DFT results

## added fluorine atom in amorphous Ta₅₀N₃₂O₁₈, average over structural realizations
r2SCAN meta-GGA results
remark: not checked against measurements; a cell of the glass isn't fully settled; the settled glass's own saddles weren't calculated, which makes the barrier unsure; a learned potential made the glass
zero-point vibrational energy correction to the activation energy of permeation, with respect to F₂ gas: 0.02 eV